First-principles data

Formula; Case; Method; Remark; Rice-Wang strengthening energy per solute atom (positive = strengthening, negative = embrittling), solute in its most stable site on either fracture surface [eV]
S at the Σ11 (332)[1-10] STGB in bcc Mo; 1 solute atom per 0.93 nm²; RPBE; only its sign in r2SCAN was checked against measurements; -2.24